Calculated properties

Calculations on Cu3Au-type TiZn3 with PBEsol yield a density of electronic states g(E) within roughly 0.2 eV on either side of the Fermi level of 0.769 states/eV per atom, a Fermi velocity averaged over the Fermi surface of 3.657 10⁵ m/s, an isotropic shear modulus μ (Hill approximation) of 49.35 GPa, an E_VRH of 129.4 GPa, a C11 of 142.5 GPa and a C12 of 99.45 GPa.
With PBE, we obtain for L10 FeNi (P4/mmm) (-1% uniaxial strain along [110]) a density of electronic states g(E) within roughly 0.2 eV on either side of the Fermi level of 0.615 states/eV per atom, a Fermi velocity averaged over the Fermi surface of 4.615 10⁵ m/s, a spin polarization near E_F of -27.46 %, a largest local magnetic moment (spin contribution) of 2.550 Bohr magnetons, an energy relative to the unstrained structure of 0.319 meV atom⁻¹ and a σ (uniaxial, tension positive) of -1.151 GPa. Measurements on unstrained Fe0.5Ni0.5 (alloy, Fm-3m) find an ordered moment of 2.54 μB (single crystal, for Fe, 300 K, disordered, neutron scattering).
Calculations on a 2D sheet of MoReS4 (-0.8% biaxial strain in its plane) with r²SCAN (remark: doubtful: the average over energy may be far from the value at the Fermi level itself, and can even change the other way) yield a density of electronic states g(E) within roughly 0.2 eV on either side of the Fermi level of 0.492 states/eV per atom.
With optB88-vdW, we obtain for orthorhombic Si5C4Ge (No. 44) (-2.25% biaxial strain in the (001) plane) a density of electronic states g(E) within roughly 0.2 eV on either side of the Fermi level of 0.094 states/eV per atom.
With PBE+D3(BJ), we obtain for trigonal Ag2Ga2SSe3 (No. 156) (on the lattice of In2Ga2SSe3) a density of electronic states g(E) within roughly 0.2 eV on either side of the Fermi level of 0.406 states/eV per atom.
With LDA, we obtain for hexagonal NbMoSe2Te2 (No. 187) (+2% biaxial strain in the (0001) plane) a density of electronic states g(E) within roughly 0.2 eV on either side of the Fermi level of 0.562 states/eV per atom.
Calculations on tetragonal Ti2AgCu (No. 99) (+1.12% shear strain between [001] and [100]) with PBEsol yield a density of electronic states g(E) within roughly 0.2 eV on either side of the Fermi level of 0.583 states/eV per atom, a Fermi velocity averaged over the Fermi surface of 3.714 10⁵ m/s, an energy relative to the unstrained structure of 0.566 meV atom⁻¹ and a shear stress of 1.055 GPa.
With PBE+U, we obtain for rhombohedral CuInF4 (No. 166) (remark: doubtful) a density of electronic states g(E) within roughly 0.2 eV on either side of the Fermi level of 0.115 states/eV per atom.
Calculations on cubic MgYAuIn (No. 216) with PW91 yield a density of electronic states g(E) within roughly 0.2 eV on either side of the Fermi level of 0.348 states/eV per atom and a Fermi velocity averaged over the Fermi surface of 8.180 10⁵ m/s.
With PBEsol, we obtain for hexagonal FePd (No. 194) a density of electronic states g(E) within roughly 0.2 eV on either side of the Fermi level of 0.782 states/eV per atom, a Fermi velocity averaged over the Fermi surface of 3.684 10⁵ m/s, a spin polarization near E_F of -63.43 % and a largest local magnetic moment (spin contribution) of 2.839 Bohr magnetons. In the lab, FePd (CuAuI type, P4/mmm) shows an ordered moment of 2.85 μB (for Fe).
With PBEsol, we obtain for tetragonal ZrWTe8 (No. 89) (-1% biaxial strain in the (110) plane) a density of electronic states g(E) within roughly 0.2 eV on either side of the Fermi level of 0.281 states/eV per atom, an energy relative to the unstrained structure of 1.679 meV atom⁻¹ and a mean biaxial stress (tension positive) of -0.899 GPa.
With PBE, we obtain for a 2D sheet of MoTe2 a density of electronic states g(E) within roughly 0.2 eV on either side of the Fermi level of 0.244 states/eV per atom.
Calculations on PdCo2IrGe2 (P-6m2) with PBEsol yield a density of electronic states g(E) within roughly 0.2 eV on either side of the Fermi level of 1.026 states/eV per atom, a spin polarization near E_F of -47.27 % and a largest local magnetic moment (spin contribution) of 1.177 Bohr magnetons.
With PBEsol, we obtain for tetragonal NbRu2Co (No. 123) a density of electronic states g(E) within roughly 0.2 eV on either side of the Fermi level of 1.083 states/eV per atom, a Fermi velocity averaged over the Fermi surface of 4.054 10⁵ m/s, an isotropic shear modulus μ (Hill approximation) of 134.0 GPa, an E_VRH of 347.6 GPa, a C11 of 396.1 GPa and a C12 of 221.6 GPa.
With LDA, we obtain for hexagonal SbVBi2I2 (No. 187) a density of electronic states g(E) within roughly 0.2 eV on either side of the Fermi level of 0.977 states/eV per atom, a spin polarization near E_F of -1.50 % and a largest local magnetic moment (spin contribution) of 1.613 Bohr magnetons.
Calculations on Ti3VSi2Ge2 (Pmmm) (+1.6% biaxial strain in the (001) plane, other dimensions held) with r²SCAN (remark: doubtful: the average over energy may be far from the value at the Fermi level itself, and can even change the other way) yield a density of electronic states g(E) within roughly 0.2 eV on either side of the Fermi level of 0.593 states/eV per atom.